tetragonal ReRuAlSi₂ (I4mm, No. 107), temperature: 1200 / PET-MAD, by classical dynamics / average linear CTE (300–1200 K, MD with a universal MLIP): 8.3 ppm/°C